DFT results

When an O atom (bonded to 2 In and 1 Zn; 3.16 Å from the defect) at an O vacancy holding two H (charge 0; as two H on metals; the missing O was bonded to 3 In and 1 Ga; nearest metals Ga at 1.9 Å, In at 2.3 Å, In at 2.4 Å, In at 2.8 Å and In at 3.6 Å) in reduced-density amorphous InGaZnO$_4$ (ρ = 5.53 g cm⁻³) is calculated with LAK on r2SCAN geometries (remark: such values missed their lab check; a learned potential made the glass; includes a lasting rearrangement of the glass), the electric quadrupole coupling constant C_Q of the O-17 nucleus is 5.00 MHz.